## GaAs, antimony incorporated on the gallium sublattice (Sb_Ga), q = +1, 1 unpaired spin
DFT (PBEsol) results
remark: from a small supercell, whose images affect the defect strongly
shortest Sb–As distance around Sb (×4): 2.67 Å
force constant k of the Sb–As stretch (4 nearest As atoms): 5.3 eV/Å²

## cubic BAs in F-43m, Sb on B's site, charge +1, 1 unpaired electron
r2SCAN meta-GGA results
d(Sb–As) to the closest As atom: 2.49 Å
Sb–As stretching force constant for the nearest As atom: 12.2 eV/Å²
interatomic distance r between Sb and its 2nd–4th closest As atoms: 2.50 Å
k_stretch(Sb–As) for the 2nd–4th closest As atoms to Sb: 10.2 eV/Å²